Computed values

KC3O3 (space group Fddd) was studied in r²SCAN shifted to the HSE06 gap, where its n (E ∥ a, λ = 589 nm) equals 4.69, its refractive index for 589 nm light polarised parallel to the b-axis equals 1.67 and its refractive index n_c at 589 nm equals 2.47.

Within r²SCAN+U+rVV10 shifted to the HSE06 gap, KIn2TiBr6 (space group P-1, No. 2) is found to have an index of refraction at 31° to the a-axis for a wavelength of 589 nm of 2.09, a refractive index at 589 nm at 7° to the c axis of 2.13 and an index of refraction at 28° to the b-axis for a wavelength of 589 nm of 2.18.

NaAg2AsS4 (space group I-42m, No. 121) was studied in r²SCAN shifted to the HSE06 gap, where its refractive index at 589 nm (E ⊥ c) equals 2.64 and its refractive index n_c at 589 nm equals 2.69.

Within r²SCAN+rVV10 shifted to the HSE06 gap, Cd2CP2O6Cl2·5H2O (space group P-1, No. 2) is found to have a n(589 nm, E nearly ⊥ ac) of 1.62, a n (λ = 589 nm, E nearly ⊥ ab) of 1.66 and a n (E ∥ a, λ = 589 nm) of 1.70.